| Formula | Method | Remark | Energy relative to the free atom (at the transition state for passing through) [eV] | Energy relative to ½ O2 (at the transition state for passing through) [eV] | Energy relative to an adatom on the pristine sheet (at the transition state for passing through) [eV] |
|---|---|---|---|---|---|
| one O atom on free-standing graphene with a six-atom hole (one ring) whose 6 rim atoms each carry one F | RPBE-D3(0) on r²SCAN+rVV10 geometries | r2SCAN+rVV10 missed the one such barrier measured; partly strain, at r2SCAN+rVV10's lattice constant | -1.83 | 1.05 | -0.02 |